Calculations on a neutral N monovacancy (site 4 of 7) in yttrium scandium indium nitride (Y₂Sc₄InN₇) (space group Imm2, No. 44) (28-atom simulation cell, with respect to the elemental phases) with LDA (remark: doubtful: it includes the strain energy of another functional's geometry) yield a formation energy of 4.10 eV.
With r2SCAN+D3(BJ)-ATM, we obtain for a neutral O interstitial in TiMo6Al (space group C2/m) (24-atom cell, from the pure elements) a formation energy of -1.85 eV.